Computed values

wurtzite GaN (P63mc), F on N's site next to Mn on Ga's site, charge +2, Cs symmetry, atom: the defect's F, with 3 Ga and 1 Mn as neighbours
functional: RPBE at r²SCAN's lattice
Einstein frequency along the stiffest axis (all other atoms fixed): 253 cm⁻¹

alpha-Al2O3, Rh substitutional on Al, charge +2, spin 1, about C1 symmetry, nucleus: Rh with 6 O at 1.84 to 1.98 Å, part of the defect and with the most spin
functional: r²SCAN on HSE06 geometries
net spin within the atom's Voronoi cell: 1.048 electrons

loss of one H atom from adsorbed CH3NCH2 to the Ni(111) surface, leaving CH3NCH* and H*
functional: RPBE//rev-vdW-DF2
remark: not checked against measurements
reaction energy with each species adsorbed separately: -0.37 eV

reaction Al(C2H5)2(acac)* → Al(C2H5)2* + acac* on Al/Cu-terminated η2-CuAl(001) (axes b < c < a), acac: acetylacetonate
functional: harmonic transition-state theory on rev-vdW-DF2
remark: this method missed its lab check on barriers; no saddle, and the path may rise further
decadic logarithm of the forward rate coefficient in s⁻¹ at 200 °C: -0.4
decadic logarithm of the forward rate coefficient in s⁻¹ at 300 °C: 2.2
decadic logarithm of the forward rate coefficient in s⁻¹ at 400 °C: 4.0
log10(k_rev/s⁻¹) at 300 °C, per site at unit coverages: 7.1
log10 γ at 300 °C, γ = reaction probability per gas-surface collision: 0.0